Simulation summary

- C3H6N10O3 [P1], at p = 6 GPa: PBEsol+D3(BJ) theoretical E_g^dir 1.446 eV
- Sc4Se3Te3 [R-3m], biaxial ε_∥ = -0.75%, (0001) plane: HSE06+D3 theoretical E_g^dir 1.896 eV, energy relative to the unstrained structure 1.114 meV per atom, mean biaxial stress (tension positive) -0.798 GPa